low-density amorphous InGaZnO4 (4.75 g/cm³), O atom (bonded to 1 In, 1 Ga and 1 Zn; 2.90 Å from the defect) at an O vacancy holding one H (charge +1; as H on metal; the missing O was bonded to 2 In, 1 Ga and 1 Zn; nearest metals Ga at 2.0 Å, In at 2.0 Å, In at 2.5 Å, Zn at 2.8 Å and Zn at 3.5 Å) | LAK on r²SCAN geometries (remark: such values missed their lab check; a learned potential made the glass) | nuclear quadrupole coupling constant C_Q of ¹⁷O 6.05 MHz